Computed values

gaseous Fe(CO)4, name: tetracarbonyliron by PBE0-D3(BJ)//ωB97X-D3(BJ) (remark: a ground state's spin is unsure) => ΔE_elec(singlet − triplet) 0.42 eV
gas-phase reaction ZrBr4 → ZrBr3 + Br by PBE0-D3(BJ) (remark: not checked against measurements) => molar enthalpy of reaction at 298 K 405.1 kJ mol⁻¹, entropy change of the reaction at 298 K and 1 bar 148 J/(mol K)